First-principles data

Q: What does r2SCAN give for ordered InP0.5Sb0.5 [P-4m2, #115] (pressure: 6 GPa)?
A: The volume is 22 Å³ per atom.